## amorphous SiO2 slab bearing 4.1 OH per square nanometer of surface, band of the rock of CH3 bonded to N (mixed with the rock of CH3 bonded to C; the higher in wavenumber of 2 such; 3 modes per cell) at the reacting site before the step O-H* + O-Hf(NEtMe)3* → (O)2Hf(NEtMe)2* + HNEtMe (earlier: Hf(NEtMe)4 binds at O-H and loses NEtMe as HNEtMe), cell area 1.5 nm²
rev-vdW-DF2 results
remark: such values missed their lab check in r2SCAN+rVV10; one small patch, and a learned potential made the glass
ω_harm (intensity-weighted mean): 1204 cm⁻¹